At the r²SCAN level, cubic AgTi4Se8 in F-43m shows a 4d-projected electron count per Ag site in the occupied bands of 9.7, an Ag 4d-band center vs. EF (occupied states) of -4.17 eV, a 3d-projected electron count per Ti site in the occupied bands of 2.6, a Ti 3d-band center vs. EF (occupied states) of -2.93 eV, a 4p-projected electron count per Se site in the occupied bands of 4.6 and a Se 4p-band center vs. EF (occupied states) of -3.18 eV. According to r²SCAN, BiScIn2S6 in P21/m has a r2SCAN band gap without spin-orbit coupling of 2.02 eV. According to r²SCAN, hexagonal BaCo2Ga6Al3 in P6/mmm has a mean Bader basin volume V_Bader of Ba of 26.3 Å³, a mean Bader basin volume V_Bader of Co of 20.8 Å³, a mean Bader basin volume V_Bader of Ga of 19.2 Å³ and a mean Bader basin volume V_Bader of Al of 8.2 Å³. At the r²SCAN level, orthorhombic Ca3Ga4O9 in Cmm2 shows an average QTAIM charge of Ca of 1.62 e, an average QTAIM charge of Ga of 1.88 e and an average QTAIM charge of O of -1.38 e. According to r²SCAN, PtAu3In2 in C2/m has a spectral width of the hyperbolic regime of 0.00 eV and a mean imaginary part of the interband dielectric function from 800 to 2500 nm of 59. According to r²SCAN, rhombohedral Ti2Cr3Co in R-3m has an unscreened free-carrier plasma energy ħω_p of 3.62 eV, a lowest plasmon energy of 10.79 eV, a solar energy absorption of an opaque layer of 38 %, a daylight transmission at 10 nm thickness of 14 % and a mean imaginary part of the interband dielectric function from 800 to 2500 nm of 45. At the r²SCAN level, tetragonal YPtSi in I4_1md shows an imaginary dielectric function ε2 (interband only) at 3 eV of 6.3 and an imaginary dielectric function ε2 (interband only) at 5 eV of 8.9. At the r²SCAN level, rhombohedral Y4Pt2Zn in R-3m shows a (ρλ)_max (worst transport axis) of 20.3 ×10⁻¹⁶ Ω m². According to r²SCAN, Y3MgAl2 in P4/mmm has an optical reflectivity R at 450 nm of 56 %, an optical reflectivity R at 550 nm of 60 %, an optical reflectivity R at 633 nm of 59 % and an optical reflectivity R at 650 nm of 60 %. According to r²SCAN, tetragonal Ba2Au3Sn4Sb in P-4m2 has an imaginary dielectric function ε2 (interband only) at 3 eV of 12 and an imaginary dielectric function ε2 (interband only) at 5 eV of 5.8. At the r2SCAN+rVV10 level, monoclinic tantalum iridium tetratelluride in Cm shows a L* of 69, an a* (CIELAB colour) of 3, a b* (CIELAB color) of -1 and a chroma in the CIE L*a*b* colour space of 3. At the r²SCAN level, tetragonal Sc3MgGa12 in P4/mmm shows a nearest-neighbour Ga–Ga distance of 2.87 Å, a closest Sc–Ga contact distance of 2.88 Å and a closest Mg–Ga contact distance of 2.89 Å.